Calculated properties

PBE run on In3Ga3P5As (space group P3m1) finished: formation energy from the elements = -0.28 eV/atom
WC run on lonsdaleite germanium, initial structure: lonsdaleite (remark: doubtful: it includes the strain energy of another functional's geometry) finished: relative total energy (P63/mmc phase taken as zero) = 5.67 meV atom⁻¹
PET-OMAD-S+D3(BJ) (machine-learned potential) run on CdZrCSe (space group P3m1) finished: lowest zone-center optical phonon frequency (negative if imaginary) = 64.44 cm⁻¹
revPBE run on CaMnSi (space group P4/nmm), +1.5% uniaxial strain along [001], other dimensions held finished: calculated VBM–CBM gap = 0.00 eV
LDA run on AuCu₄Al₅ (space group C2/m) finished: average DOS within approximately ±0.2 eV of the Fermi level = 0.217 states/eV per atom
LDA run on face-centered cubic palladium finished: elastic constant C44 = 91.60 GPa, ν_VRH = 0.372, longitudinal wave speed c_L in a polycrystal = 4.973 km/s, polycrystalline shear wave velocity = 2.243 km/s, Debye temperature derived from elastic moduli = 311.1 K; vs experimental value: C44 = 71.7 GPa (fcc, 298 K), Poisson's ratio = 0.39 (fcc, 298 K, annealed), longitudinal speed of sound = 4.599 km/s (298 K, quasi-isotropic), transverse speed of sound = 1900 m/s (fcc), Debye temperature = 275 K
revPBE run on SrVBi₂ (space group I4/mmm), (001)-plane biaxial strain: -1.5% finished: net magnetization = 0.74 μB/atom
SevenNet-0 (machine-learned potential) run on Au₂PbPAs (space group Amm2) (remark: without LO-TO splitting) finished: highest-frequency Γ mode without LO–TO splitting = 367 cm⁻¹
MACE-MPA-0 (machine-learned potential) run on AuNiSn2 (space group P-31m) finished: lowest zone-center optical phonon frequency (negative if imaginary) = 43.95 cm⁻¹
PBE run on SnCuO₂, free-standing 2D crystal, uniaxial strain of +1.6% parallel to the shortest primitive vector finished: strain energy E_s = 1.585 meV atom⁻¹, uniaxial stress (tension positive) = 0.791 N/m
r²SCAN run on Pt₃Ni₃GeSi₂ (space group I4̄m2), (001)-plane biaxial strain: +0.75% finished: average DOS within approximately ±0.2 eV of the Fermi level = 0.319 states/eV per atom
optB88-vdW run on Ge₃C₅ (space group Cm), at 6 GPa (remark: doubtful: the gap is so narrow that the bands may be crossed or inverted) finished: calculated direct gap E_g,dir = 0.032 eV